Calculated properties

Task: estimate the optB88-vdW result for Ca2Al3 in Fdd2, no. 43.
Answer: atomic volume 24.5 Å³ per atom

Task: estimate the hybrid DFT (HSE06) result for Cu2CrS4 in I-42m, no. 121 (pressure: 4 GPa).
Answer: calculated VBM–CBM gap 1.13 eV